Sc5InN6 (C2/m), +1% biaxial strain in the (100) plane | PW91 | calculated band-gap energy: 0.53 eV
LiHNb2O6 (No. 146), at p = 1.5 GPa | PBEsol | V/N: 9.5 Å3/atom
MoReTe4, 2D sheet | r²SCAN | vacuum work function: 4.52 eV
KF (Fm-3m), at 2.5 GPa | r²SCAN | me*: 0.54 m_e